Simulation summary

orthorhombic MoTa2ZrSi2 (Fmm2, orthorhombic) / BLYP / density of electronic states g(E) within roughly 0.4 eV on either side of the Fermi level 0.710 states/eV per atom
TaCo2B4 (Immm), neutral Co-on-Ta antisite, 35-atom cell / DFT (r2SCAN) / density of electronic states g(E) within roughly 0.4 eV on either side of the Fermi level 0.311 states/eV per atom / spin polarisation of the electronic states near the Fermi level -5.26 % / total spin moment per cell 2.514 μ_B / maximum atom-resolved spin moment 1.722 μ_B
TiNbO4 (Pmma), neutral Nb vacancy, 24-atom cell / DFT (PBEsol) / density of electronic states g(E) within roughly 0.4 eV on either side of the Fermi level 0.183 states/eV per atom / spin polarisation of the electronic states near the Fermi level -72.00 % / total spin moment per cell 1 μ_B / maximum atom-resolved spin moment 0.322 μ_B
hexagonal Ir3Mo (P63/mmc, hexagonal) / optB88-vdW / density of electronic states g(E) within roughly 0.4 eV on either side of the Fermi level 0.654 states/eV per atom
antiperovskite InSc3N, substitutional P impurity at the N site, 1 out of 8 / optB88-vdW / density of electronic states g(E) within roughly 0.4 eV on either side of the Fermi level 0.491 states/eV per atom
hexagonal NbB2 / DFT (PBEsol) / density of electronic states g(E) within roughly 0.4 eV on either side of the Fermi level 0.321 states/eV per atom
cubic Y3MgN (Pm-3m, cubic) / HSE03 / density of electronic states g(E) within roughly 0.4 eV on either side of the Fermi level 0.748 states/eV per atom
rhombohedral Ta2NbV2C5 (R-3m, rhombohedral), neutral antisite Nb on the vanadium sublattice, 40-atom host supercell / DFT (r2SCAN) (remark: doubtful: the cells may differ in a second way, such as a distortion that only some of them made, so their differences needn't come from the stated change) / density of electronic states g(E) within roughly 0.4 eV on either side of the Fermi level 0.377 states/eV per atom
Zr3Co4Ge4 (Immm) / hybrid DFT (HSE06) / density of electronic states g(E) within roughly 0.4 eV on either side of the Fermi level 0.388 states/eV per atom
SrRhGe2Si (I4mm), neutral Ge vacancy, 25-atom cell / r2SCAN+D3(BJ) / density of electronic states g(E) within roughly 0.4 eV on either side of the Fermi level 0.405 states/eV per atom
trigonal ordered Hf0.2Ti0.8S0.8Se1.2 (P3m1, trigonal), substitutional Sb impurity at the Ti site (site 2 of 4), 25% Sb substitution / DFT (PBEsol) / density of electronic states g(E) within roughly 0.4 eV on either side of the Fermi level 0.398 states/eV per atom
tetragonal Zn2RhTi3 (P4mm, tetragonal), substitutional Cd impurity at the Zn site (next to 1 Rh, 9 Ti and 4 Zn), 1 out of 8 / DFT (PBEsol) / density of electronic states g(E) within roughly 0.4 eV on either side of the Fermi level 0.805 states/eV per atom
hexagonal Al5Mo (P6322, hexagonal), substitutional Ag impurity at the Mo site, 1 out of 6 / DFT (r2SCAN) / density of electronic states g(E) within roughly 0.4 eV on either side of the Fermi level 0.264 states/eV per atom
triclinic RhY3Si3 (P-1, triclinic) / BEEF-vdW / density of electronic states g(E) within roughly 0.4 eV on either side of the Fermi level 0.605 states/eV per atom
Ru, Ga on a lattice site, 1 out of 36 / BEEF-vdW / density of electronic states g(E) within roughly 0.4 eV on either side of the Fermi level 0.913 states/eV per atom
trigonal Sn4InCu2Au (P-3m1, trigonal), substitutional Pd impurity at the Cu site, 1 out of 8 / HSE12 / density of electronic states g(E) within roughly 0.4 eV on either side of the Fermi level 0.352 states/eV per atom